Within r2SCAN+rVV10, an Al atom (bonded to 2 C and Cl, and to O of the surface) of intact adsorbed AlMe2Cl on hydroxyl-free, siloxane-reconstructed α-quartz SiO<sub>2</sub>(0001) surface (at a coverage of 0.70/nm²) is found to have a shortest Al-C bond distance of 1.94 Å, a maximum bond distance r<sub>max</sub>(Al–C) of 1.95 Å, a d(Al–Cl) of 2.14 Å, an Al(adsorbate)-O(surface) bond distance of 2.25 Å and a height along the surface normal, measured from the adsorbate-free slab's topmost heavy atom of 2.3 Å.